compound  space group  system  theory  density of states within about 0.4 eV of the Fermi energy [states/eV per atom]
B1 ZrC  -  F dopant on a C site, substituted fraction x = 1/16  r²SCAN+SOC  0.200
Cu$_{4}$NaS$_{4}$  P$\bar{3}$m1  neutral vacancy on the Na sublattice, supercell size: 36 atoms  r2SCAN  0.304
HfZr2TiN2  Amm2  -  vdW-DF  0.534
NiAgCu2  P4/mmm  Al substituting for Ni, 1 in 8  r²SCAN+rVV10  0.496
La$_{8}$As$_{3}$P$_{3}$N  R$\bar{3}$m  -  HSE06  0.488
In$_{2}$Cu$_{5}$Ti  P4/mmm  neutral Cu antisite on the In site (14-fold site), supercell size: 32 atoms  PBEsol  0.440
Sr2Pd4Ge3Si  P-4m2  -  HSE06  0.413
cubic Ti$_{2}$C  -  Y dopant on a Ti site, doped with 12.5% yttrium  PBEsol  0.632
Mo  Im-3m  Ti substituting for Mo, 1 in 32  PBEsol  0.619
GaYGe  P3m1  neutral vacancy on the Y sublattice, supercell size: 24 atoms  LAK  0.262
Ca2Pd6As3  P31m  -  r²SCAN+SOC  0.319
TaTi$_{3}$C$_{2}$  R$\bar{3}$m  neutral interstitial Xe atom, supercell size: 24 atoms  HSE06  0.455